amorphous InGaZnO4, 11 O atoms (those within 4 Å of the defect) at an O vacancy (charge +2; the missing O was bonded to 2 In and 1 Zn; nearest metals In at 2.0 Å, In at 2.1 Å, Zn at 2.8 Å, Zn at 3.5 Å and Ga at 3.6 Å) | r2SCAN (remark: not checked against measurements; a learned potential made the glass; includes a lasting rearrangement of the glass; without the cell's charged background, about 0.2 eV higher per unit of positive charge) | average initial-state O 1s BE shift vs. the same atoms in the defect-free cell: 0.15 eV